Computed values

hexagonal HfNi$_6$Ge$_6$ (No. 191)
functional: r2SCAN
electronic density of states near the Fermi level (within about 0.4 eV): 0.550 states/eV per atom
Hill-averaged shear modulus G$_H$: 70.23 GPa
VRH Young's modulus: 184.9 GPa
second-order elastic constant C$_{11}$: 237.5 GPa
second-order elastic constant C$_{12}$: 120.8 GPa
second-order elastic constant C$_{13}$: 107.8 GPa

monoclinic HfZrVTe$_6$ (No. 8), in the ferromagnetic phase
functional: rVV10
electronic density of states near the Fermi level (within about 0.4 eV): 0.539 states/eV per atom
spin polarisation near the Fermi level: 52.55 %
maximum local spin moment: 1.657 Bohr magnetons

monoclinic Sn$_3$Cd$_3$Se$_2$Te$_4$ (No. 8)
functional: rev-vdW-DF2
electronic density of states near the Fermi level (within about 0.4 eV): 0.219 states/eV per atom

hexagonal W$_3$InO$_9$ (No. 183)
functional: MVS
electronic density of states near the Fermi level (within about 0.4 eV): 0.147 states/eV per atom

hexagonal Hf$_6$SnBi$_2$ (No. 189), ordered, space group P$\bar{6}$2m, 50% unlike pairs
functional: PBEsol
electronic density of states near the Fermi level (within about 0.4 eV): 0.590 states/eV per atom

monoclinic Zr$_4$Ta$_4$SiGe$_3$ (No. 6)
functional: r²SCAN+SOC
electronic density of states near the Fermi level (within about 0.4 eV): 0.510 states/eV per atom

LiAgCu4Ga2S8 (Amm2), at 15 GPa
functional: PBEsol
electronic density of states near the Fermi level (within about 0.4 eV): 0.490 states/eV per atom

trigonal Si$_3$C$_2$Sn (No. 156)
functional: PBEsol
electronic density of states near the Fermi level (within about 0.4 eV): 0.148 states/eV per atom
Hill-averaged shear modulus G$_H$: 67.81 GPa
VRH Young's modulus: 172.3 GPa
second-order elastic constant C$_{11}$: 196.2 GPa
second-order elastic constant C$_{12}$: 84.06 GPa
second-order elastic constant C$_{13}$: 67.79 GPa

ZrRuCoGa (P42/mmc)
functional: OFR2
electronic density of states near the Fermi level (within about 0.4 eV): 0.342 states/eV per atom

triclinic Zr$_{10}$NbW (No. 2)
functional: r2SCAN
electronic density of states near the Fermi level (within about 0.4 eV): 1.319 states/eV per atom

trigonal NbW$_3$Se$_7$Te (No. 156), +1.5% strain applied along the [1$\bar{1}$00] axis
functional: rVV10
electronic density of states near the Fermi level (within about 0.4 eV): 0.279 states/eV per atom
total energy per atom referenced to zero strain: 1.663 meV/atom
σ$_{uniaxial}$ (tensile > 0): 1.738 GPa

cubic Rb$_2$MnFeC$_6$N$_6$ (No. 225), +1% [111] uniaxial strain, lateral dimensions fixed
functional: r²SCAN-L
electronic density of states near the Fermi level (within about 0.4 eV): 0.257 states/eV per atom
spin polarisation near the Fermi level: -99.12 %
maximum local spin moment: 0.939 Bohr magnetons

triclinic Sn$_4$SeS$_5$Te$_2$ (No. 1)
functional: optB86b-vdW
electronic density of states near the Fermi level (within about 0.4 eV): 0.159 states/eV per atom

trigonal Ba$_3$Sc$_2$HfO$_9$ (No. 164)
functional: WC
electronic density of states near the Fermi level (within about 0.4 eV): 0.800 states/eV per atom

orthorhombic Nb$_4$Mo$_2$Si$_3$Ge (No. 71)
functional: PBEsol
electronic density of states near the Fermi level (within about 0.4 eV): 0.634 states/eV per atom
energy relative to the ordered Amm2 structure: -0.875 meV/atom

tetragonal Y$_3$ZnGa$_2$ (No. 139), under biaxial strain of +3% in the (001) plane, other dimensions fixed
functional: PBEsol
electronic density of states near the Fermi level (within about 0.4 eV): 0.622 states/eV per atom
total energy per atom referenced to zero strain: 17.24 meV/atom
half-trace of the in-plane stress tensor (compression negative): 4.234 GPa

MnFe8Pt3 (Pmmm)
functional: HSE06
remark: not the ground state; doubtful: it relaxed to a cell whose proportions differ from the given one's by over 8%
electronic density of states near the Fermi level (within about 0.4 eV): 0.300 states/eV per atom
spin polarisation near the Fermi level: -32.05 %
maximum local spin moment: 4.080 Bohr magnetons

Ti2AsPSe8 (C2/m)
functional: LDA
electronic density of states near the Fermi level (within about 0.4 eV): 0.423 states/eV per atom

Pt2NiGe (Fmmm)
functional: PBEsol
remark: doubtful: the average over energy may be far from the value at the Fermi level itself, and can even change the other way
electronic density of states near the Fermi level (within about 0.4 eV): 0.509 states/eV per atom

orthorhombic WCu$_3$ (No. 71)
functional: PBEsol
electronic density of states near the Fermi level (within about 0.4 eV): 0.613 states/eV per atom
Hill-averaged shear modulus G$_H$: 46.24 GPa
VRH Young's modulus: 129.5 GPa
Poisson's ratio ν$_H$ in the Hill approximation: 0.400
isotropic aggregate V$_P$: 4.719 km/s
S-wave velocity of the polycrystalline material: 1.923 km/s

NbCo6Ti5 (Cmmm)
functional: r2SCAN
electronic density of states near the Fermi level (within about 0.4 eV): 0.660 states/eV per atom
spin polarisation near the Fermi level: 66.96 %
maximum local spin moment: 1.456 Bohr magnetons

tetragonal Cu$_9$In$_2$Ge (No. 123)
functional: PBEsol
electronic density of states near the Fermi level (within about 0.4 eV): 0.306 states/eV per atom

rhombohedral Ge$_5$Te$_6$ (No. 166)
functional: r²SCAN+rVV10
electronic density of states near the Fermi level (within about 0.4 eV): 0.452 states/eV per atom

orthorhombic VW$_3$Se$_8$ (No. 25), under biaxial strain of -1.5% in the (010) plane, other dimensions fixed
functional: r²SCAN+rVV10
electronic density of states near the Fermi level (within about 0.4 eV): 0.286 states/eV per atom